{"compound": "diamond cubic Si", "space_group": "Fd-3m", "system": "Ga on Si's site next to Zn on Si's site, charge 0, spin 1/2, about Cs symmetry, nucleus: Ga with 3 Si at 2.36 to 2.38 Å, part of the defect, 4.12 Å from the atom with the most spin", "method": "DD-PBE0 on HSE06 geometries", "remark": "probably depends on the cell's size", "net spin on the atom (in its Voronoi cell) [electrons]": 0.013}
{"compound": "InGaZnO4 (indium gallium zinc oxide)", "space_group": "No. 10", "system": "antisite Zn on the Ga sublattice adjacent to antisite Zn on the Ga sublattice, Ga and Zn ordered in rows, charge +1, spin 3/2, about Cs symmetry, nucleus: Zn with 4 O at 1.95 to 2.00 Å, part of the defect, 2.52 Å from the atom with the most spin", "method": "HSE06", "quadrupole coupling eQVzz/h of ⁶⁷Zn [MHz]": 4.93, "field-gradient asymmetry η": 0.59, "net spin on the atom (in its Voronoi cell) [electrons]": 0.010, "net s spin on the atom (in its PAW sphere) [electrons]": -0.006, "net p spin on the atom (in its PAW sphere) [electrons]": -0.005, "net d spin on the atom (in its PAW sphere) [electrons]": 0.021}
{"compound": "MoCl + I channel of gas-phase MoClI dissociation", "method": "r2SCAN-D4//ωB97X-D3(BJ)", "remark": "not checked against measurements", "bond dissociation energy at 0 K [eV]": 2.68}
{"compound": "Nb", "space_group": "Im-3m", "system": "interstitial F at the 1/2⟨111⟩ edge dislocation, Burgers vector 1/2⟨111⟩, line along ⟨112⟩, glide plane (110), one defect per 8.0 Å of line", "method": "r2SCAN on PBEsol geometries", "remark": "this method missed its lab check in other metals", "binding energy to the dislocation (positive if they attract) [eV]": 0.58}